Computed values

Compound & Space group & System & Theory & Remark & Result \\
\hline
Y5Sn2Si2 & Cmce, orthorhombic & - & r²SCAN & - & 44 component of the elastic stiffness tensor in Voigt notation 26.0 GPa; 55 component of the elastic stiffness tensor in Voigt notation 42.3 GPa; 66 component of the elastic stiffness tensor in Voigt notation 14.6 GPa \\
Y2Mg3Cu & P63/mmc, hexagonal & - & r²SCAN & - & 4d-projected electron count per Y site in the occupied bands 2.4; band center ε_4d − EF of occupied Y states -1.34 eV; 3d-projected electron count per Cu site in the occupied bands 9.8; band center ε_3d − EF of occupied Cu states -2.80 eV \\
Ba3SrSn4O12 & Pmmm, orthorhombic & Sn-119 Mossbauer data & r²SCAN & - & mean isomer shift δ with respect to CaSnO3 or SnO2 0.00 mm/s \\
C12H12CuN12 & C2/c, monoclinic & - & r²SCAN+rVV10 shifted to the HSE06 gap & - & n∞ 1.84; ε∞ 3.40; RI at 589 nm 1.92; optical birefringence (λ → ∞) 0.451; refractive-index anisotropy at 589 nm 0.577; direct absorption edge (α = 1 μm⁻¹) 2.72 eV \\
Ti8Nb6Al & R-3, rhombohedral & - & r²SCAN & - & modulus of hydrostatic compression 123 GPa \\
K2TcN3 & Cmcm & - & r²SCAN & - & VB1–VB2 splitting 0.00 eV \\
RbNa3Pa4O12 & Im-3 & - & r²SCAN shifted to the HSE06 gap + SOC & - & direct absorption edge (α = 10 μm⁻¹) 5.67 eV; 589 nm absorption coefficient due to k-conserving transitions 0.00 per μm; limiting efficiency of a 0.5-micrometre-thick solar cell based on the direct absorption spectrum 0.0 % \\
TlLa2CuS4 & Cmcm, orthorhombic & - & r²SCAN+rVV10 & - & heat of formation -1.7 eV atom⁻¹ \\
Sc2IrPd3Ge4 & P-4m2 & - & r²SCAN & - & ε2^inter(3 eV) 12; ε2^inter(5 eV) 7.6 \\
Hf2Ni3As3 & Pnma & - & r²SCAN & - & computed band gap 0.0 eV \\
RaDyAgS3 & C2/m, monoclinic & - & r²SCAN+rVV10 & 4f levels left out & distance to the convex hull 18 meV atom⁻¹; crystallographic density Dx 6.51 g/cc; formation energy E_f calculated with spin–orbit coupling (SOC) -1.844 eV atom⁻¹ \\
NbNi4Zn5 & P4/mmm, tetragonal & - & r²SCAN & - & resistivity × MFP, worst axis 20.5 ×10⁻¹⁶ Ω m² \\